Simulation summary

rev-vdW-DF2 gives BH₂* on hfac-precovered Rh(211) (1.7 hfac/nm²) (1.78 nm² cell, hfac: hexafluoroacetylacetonate) (remark: this method missed its lab check on clean surfaces; the layer has a lower arrangement that the search missed; the search may have missed a lower arrangement of the layer; the clean surface's cell may differ in width) a change in adsorbate binding energy from the clean surface (positive = weakened, negative = strengthened) of 0.10 eV.

r²SCAN+rVV10//rev-vdW-DF2 gives H₂ adsorbed on the Mo(321) surface with 2.4 preadsorbed Cp ligands per nm² (surface cell area 1.67 nm²) (remark: the same calculation in rev-vdW-DF2 missed its lab check on clean surfaces; it may split as it lands; the layer has a lower arrangement that the search missed; the clean surface's cell may differ in width) a change in adsorbate binding energy from the clean surface (positive = weakened, negative = strengthened) of 0.01 eV.